DFT results

r²SCAN+rVV10 gives Fm-3m CaSe(100) on P-4m2 AlInAs2(001) [zincblende (100)] a work of separation of 0.821 J/m2, a shortest film–substrate distance of 3.04 Å and a potential step due to the interface dipole of -1.14 eV.